formula; space group; theory; result
rhombohedral intermetallic Sr2LaMg2In2; R-3m; DFT (r2SCAN); "per-atom electron population of the occupied La(5d) states 2.6; centre of gravity of the occupied La 5d states with respect to the Fermi energy -1.85 eV; per-atom electron population of the occupied La(4f) states 0.1; centre of gravity of the occupied La 4f states with respect to the Fermi energy -0.99 eV; per-atom electron population of the occupied In(5s) states 1.4; centre of gravity of the occupied In 5s states with respect to the Fermi energy -5.62 eV"
monoclinic Au3Ge2Sb2; C2/m; DFT (r2SCAN); "per-atom electron population of the occupied Sb(5s) states 1.9; centre of gravity of the occupied Sb 5s states with respect to the Fermi energy -9.13 eV; per-atom electron population of the occupied Sb(5p) states 3.2; centre of gravity of the occupied Sb 5p states with respect to the Fermi energy -3.15 eV"
tetragonal intermetallic Rh9Ir2Pt; P4/mmm; DFT (r2SCAN); "per-atom electron population of the occupied Rh(4d) states 8.1; centre of gravity of the occupied Rh 4d states with respect to the Fermi energy -3.20 eV; per-atom electron population of the occupied Ir(5d) states 7.8; centre of gravity of the occupied Ir 5d states with respect to the Fermi energy -3.65 eV; per-atom electron population of the occupied Pt(5d) states 8.8; centre of gravity of the occupied Pt 5d states with respect to the Fermi energy -3.92 eV"
tetragonal intermetallic Rh2PdIn4; I4/mmm; DFT (r2SCAN); "per-atom electron population of the occupied Rh(4d) states 8.5; centre of gravity of the occupied Rh 4d states with respect to the Fermi energy -2.52 eV; per-atom electron population of the occupied Pd(4d) states 9.4; centre of gravity of the occupied Pd 4d states with respect to the Fermi energy -3.62 eV; per-atom electron population of the occupied In(5s) states 1.0; centre of gravity of the occupied In 5s states with respect to the Fermi energy -6.66 eV"
monoclinic TaS4 (tantalum sulfide); C2/c; r2SCAN+rVV10; "per-atom electron population of the occupied Ta(5d) states 3.9; per-atom electron population of the occupied S(3p) states 4.2; mean energy of the filled sulfur 3p states measured from the valence band edge -4.61 eV"
L12 PbPt3; Pm-3m; DFT (r2SCAN); "per-atom electron population of the occupied Pt(5d) states 9.1; centre of gravity of the occupied Pt 5d states with respect to the Fermi energy -3.21 eV; per-atom electron population of the occupied Pb(6s) states 1.6; centre of gravity of the occupied Pb 6s states with respect to the Fermi energy -9.25 eV; per-atom electron population of the occupied Pb(6p) states 2.3; centre of gravity of the occupied Pb 6p states with respect to the Fermi energy -5.22 eV"
tetragonal intermetallic Ni2Pt9Zn; P4/mmm; DFT (r2SCAN); "per-atom electron population of the occupied Ni(3d) states 8.7; centre of gravity of the occupied Ni 3d states with respect to the Fermi energy -1.94 eV; per-atom electron population of the occupied Pt(5d) states 9.0; centre of gravity of the occupied Pt 5d states with respect to the Fermi energy -3.56 eV; per-atom electron population of the occupied Zn(3d) states 10; centre of gravity of the occupied Zn 3d states with respect to the Fermi energy -7.23 eV"
monoclinic Na6Sn2S7 (sodium tin sulfide); C2/c; DFT (r2SCAN); "per-atom electron population of the occupied Sn(5s) states 1.1; mean energy of the filled tin 5s states measured from the valence band edge -7.81 eV; per-atom electron population of the occupied Sn(5p) states 2.0; per-atom electron population of the occupied S(3p) states 5.0; mean energy of the filled sulfur 3p states measured from the valence band edge -1.27 eV"
rhombohedral intermetallic MgIn8Ga6; R-3; DFT (r2SCAN); "per-atom electron population of the occupied In(5s) states 1.1; centre of gravity of the occupied In 5s states with respect to the Fermi energy -5.09 eV; per-atom electron population of the occupied In(5p) states 1.7; centre of gravity of the occupied In 5p states with respect to the Fermi energy -3.66 eV; per-atom electron population of the occupied Ga(4s) states 1.3; centre of gravity of the occupied Ga 4s states with respect to the Fermi energy -5.82 eV"
monoclinic C10H14O3; P2_1; r2SCAN+rVV10; "per-atom electron population of the occupied C(2p) states 2.8; mean energy of the filled carbon 2p states measured from the valence band edge -4.78 eV; per-atom electron population of the occupied H(1s) states 0.7; mean energy of the filled hydrogen 1s states measured from the valence band edge -4.91 eV; per-atom electron population of the occupied O(2p) states 4.6; mean energy of the filled oxygen 2p states measured from the valence band edge -4.30 eV"
tetragonal intermetallic ScMg2Bi; P4/mmm; DFT (r2SCAN); "per-atom electron population of the occupied Sc(3d) states 2.2; centre of gravity of the occupied Sc 3d states with respect to the Fermi energy -1.61 eV; per-atom electron population of the occupied Bi(6s) states 1.8; centre of gravity of the occupied Bi 6s states with respect to the Fermi energy -11.92 eV; per-atom electron population of the occupied Bi(6p) states 4.3; centre of gravity of the occupied Bi 6p states with respect to the Fermi energy -3.67 eV"
monoclinic intermetallic Zr2Pd2Al; C2/c; DFT (r2SCAN); "per-atom electron population of the occupied Zr(4d) states 2.9; centre of gravity of the occupied Zr 4d states with respect to the Fermi energy -1.99 eV; per-atom electron population of the occupied Pd(4d) states 9.2; centre of gravity of the occupied Pd 4d states with respect to the Fermi energy -3.89 eV; per-atom electron population of the occupied Al(3p) states 2.5; centre of gravity of the occupied Al 3p states with respect to the Fermi energy -2.59 eV"
orthorhombic intermetallic MgIr2In2; Immm; DFT (r2SCAN); "per-atom electron population of the occupied Ir(5d) states 8.3; centre of gravity of the occupied Ir 5d states with respect to the Fermi energy -2.39 eV; per-atom electron population of the occupied In(5s) states 1.2; centre of gravity of the occupied In 5s states with respect to the Fermi energy -6.15 eV; per-atom electron population of the occupied In(5p) states 2.2; centre of gravity of the occupied In 5p states with respect to the Fermi energy -3.68 eV"
orthorhombic intermetallic Sc8Ru2Pt; Imm2; DFT (r2SCAN); "per-atom electron population of the occupied Sc(3d) states 1.8; centre of gravity of the occupied Sc 3d states with respect to the Fermi energy -1.48 eV; per-atom electron population of the occupied Ru(4d) states 7.6; centre of gravity of the occupied Ru 4d states with respect to the Fermi energy -2.10 eV; per-atom electron population of the occupied Pt(5d) states 8.9; centre of gravity of the occupied Pt 5d states with respect to the Fermi energy -3.75 eV"
monoclinic K3BaAc2O6 (potassium barium actinium oxide); C2/m; DFT (r2SCAN); "per-atom electron population of the occupied Ac(5f) states 0.5; centre of gravity of the occupied Ac 5f states with respect to the Fermi energy -0.99 eV; per-atom electron population of the occupied O(2p) states 5.0; centre of gravity of the occupied O 2p states with respect to the Fermi energy -1.05 eV"
hexagonal I7Ta3Te; P6_3mc; r2SCAN+rVV10; "per-atom electron population of the occupied I(5p) states 5.1; mean energy of the filled iodine 5p states measured from the valence band edge -3.18 eV"